Simulation summary

With r²SCAN+rVV10, we obtain for Ag substituting for Pd (next to 2 Co and 10 Pd) in CoPd7 in Fm-3m (1 in 28) a near-Fermi-level density of states (DOS, window half-width ≈ 0.4 eV) of 0.938 states/eV per atom, a degree of spin polarisation around EF of -41.88 %, a total spin moment per cell of 19.1 μB and a maximum site-projected spin moment of 2.403 μB.
Calculations on a Si dopant on an In site (Si_In) (site 4 of 4) in ordered Sc0.2In0.8N in Cm, monoclinic (1 in every 12 substituted) with DFT (r2SCAN) yield a length of lattice vector a of 11.53 Å, a lattice constant b of 3.488 Å, a c-axis lattice parameter of 8.521 Å, a mean dopant–neighbour distance over the 4 closest atoms of 1.791 Å and a ΔV/V (per-atom volumes) of -3.012 %.
Calculations on the yttrium scandium gold germanide YScAu2Ge2 in P3m1, trigonal with r²SCAN+D3(BJ)+SOC (remark: doubtful: it includes the strain energy of another functional's geometry) yield an E_form of -0.90 eV/atom.
Calculations on a (101) slab of titanium antimonide Ti5Sb3 (thickness ≈ 7 Å) with DFT (PBEsol) yield a length of lattice vector a of 10.39 Å, a lattice constant b of 11.70 Å, an average nearest-neighbor distance of 2.726 Å and a thickness between the outermost atoms of 5.647 Å.
Calculations on K4Ba4Hg4BiSb3 in P-43m, cubic with r²SCAN+D3(BJ) (remark: doubtful: it includes the strain energy of another functional's geometry) yield an alloy formation enthalpy from the F-43m parent compounds KBaHgBi and KBaHgSb of 0.096 meV atom⁻¹.
Calculations on Y2Sc6AlGaN10 in C2, monoclinic with DFT (r2SCAN) yield a directional harmonic mean hole mass ⟨1/mh*⟩⁻¹ of 0.413 m0.
With DFT (PBEsol), we obtain for the (110) surface of ScAu2Zn intermetallic in Fm-3m, cubic (9.2 Å thick film) a γ_surf of 1.22 J/m².
Calculations on ZrRh2Cu intermetallic in P4/mmm, tetragonal with optPBE-vdW yield a near-Fermi-level density of states (DOS, window half-width ≈ 0.4 eV) of 0.808 states/eV per atom.
Calculations on CaMg2PBi in P3m1 with DFT (PBEsol) yield a θD from the mean sound velocity of 296.4 K.
With hybrid DFT (HSE06), we obtain for Rb substituting for Ba (6-fold site) in Ba3MoO6 in P21/c (1 in 12) a mean dopant–neighbour distance over the 6 closest atoms of 2.879 Å and a ΔV/V (per-atom volumes) of -0.561 %.
With r²SCAN+SOC, we obtain for the (11-20) surface of scandium iridium silicide Sc4Ir2Si in R-3m, rhombohedral (11.3 Å thick film) an E_vac − EF of 3.61 eV.
Calculations on the (100) surface of barium palladium oxide BaPdO3 in C2/m, monoclinic (9.7 Å thick film) with r²SCAN+rVV10 yield a γ_surf of 0.68 J/m².
With DFT (PBEsol), we obtain for a Pt dopant on an Ir site (Pt_Ir) in ZrIrCoZn intermetallic in F-43m, cubic (1 in every 8 substituted) (remark: doubtful) a total spin moment per cell of 0.259 μB.
Calculations on a (110) slab of Sc2HfCu intermetallic (about 9 Å thick, orientation given in the ordered crystal's axes, with gold in place of the outermost copper) with DFT (PBEsol) yield an E_vac − EF of 3.49 eV.
Calculations on the (010) surface of lutetium bismuth oxide LuBiO4 in P2/c, monoclinic (10.8 Å thick film) with rev-vdW-DF2 (remark: doubtful: the cells may differ in a second way, such as a distortion that only some of them made, so their differences needn't come from the stated change) yield a valence band maximum below the vacuum level of 7.21 eV.
Calculations on a neutral Te-on-Ge antisite (Te_Ge) (site 2 of 3) in Ge3Sb2Se2Te4 in Cm, monoclinic (33-atom simulation cell, with respect to the elemental phases) with hybrid DFT (HSE06) (remark: doubtful: it includes the strain energy of another functional's geometry) yield a defect formation enthalpy ΔHf of 0.87 eV.